Simulation summary

r²SCAN+rVV10 run on AgICl [C2/m] finished: number of electrons in occupied 4d states per Ag atom = 9.7, occupied Ag 4d band centre relative to E_F = -3.52 eV, number of electrons in occupied 5p states per I atom = 5.1, occupied I 5p band centre relative to E_F = -2.63 eV, number of electrons in occupied 3p states per Cl atom = 5.6, occupied Cl 3p band centre relative to E_F = -2.88 eV
DFT (r2SCAN) run on Au3Ba2Ge4Pt [P-4m2] finished: unscreened free-electron (Drude) plasma energy = 4.69 eV, minimum Drude plasma frequency over polarization directions = 2.75 eV, energy of the lowest-lying plasmon = 12.11 eV, −ε′/ε″ (633 nm) = 0.10, solar absorptance of an opaque sample = 40 %, visible light transmission (VLT) through a 10 nm film = 29 %
DFT (r2SCAN) run on Mg2PdRh2Zn5 [P4/mbm] finished: V_zz(Mg) = -3.29 ×10²¹ V/m², magnesium electric field gradient (EFG) asymmetry parameter = 0.78, Mg quadrupolar coupling magnitude = 15.8 MHz, highest ν_NQR(Mg) = 4.35 MHz, V_zz(Rh) = -3.93 ×10²¹ V/m², rhodium electric field gradient (EFG) asymmetry parameter = 0.76
hybrid DFT (HSE06) run on CaSn2P2 [P63/mmc] finished: theoretical lowest direct bandgap = 1.62 eV, theoretical band gap with SOC = 0.79 eV, theoretical smallest direct gap including spin–orbit coupling (SOC) = 1.60 eV
r²SCAN shifted to the HSE06 gap run on Ag2MnS4Sn [I-42m] finished: refractive index in the long-wavelength limit = 2.51, ion-clamped dielectric constant = 6.29, RI at 589 nm = 2.69, long-wavelength birefringence = 0.055, birefringence at 589 nm = 0.130, optical absorption edge at 1 μm⁻¹ (direct transitions only) = 1.57 eV
DFT (r2SCAN) run on CeCrOS2 [C2/m] finished: μ_0M = 0.55 T, spin polarization of the density of states at the Fermi level = 100 %
hybrid DFT (HSE06) run on AsCl3N2Sr6 [C2/m] finished: theoretical lowest direct bandgap = 2.51 eV, theoretical band gap with SOC = 2.50 eV
r²SCAN+rVV10 run on AsLa4S2Sb [P2/m] finished: average net Bader charge per La atom = 1.61 e, average net Bader charge per Sb atom = -1.64 e, average net Bader charge per As atom = -1.77 e, average net Bader charge per S atom = -1.51 e
DFT (r2SCAN) run on La3Ru2Sn3 [C2/m] finished: number of electrons in occupied 5s states per Sn atom = 1.4, occupied Sn 5s band centre relative to E_F = -7.50 eV, number of electrons in occupied 5p states per Sn atom = 2.7, occupied Sn 5p band centre relative to E_F = -2.40 eV
DFT (r2SCAN) run on CdGaIO6 [P-31c] finished: G-modulus = 54.3 GPa, elastic modulus = 143 GPa, Poisson's ratio = 0.32, ρ = 6.17 g/cc, incompressibility K = 120 GPa, elastic anisotropy index Aᵁ = 0.72
DFT (r2SCAN) run on Au2In3Sr2 [C2/m] finished: elastic stiffness C46 = -4.1 GPa
DFT (r2SCAN) run on EuNi5P3 [Cmcm] finished: theoretical energy gap = 0.0 eV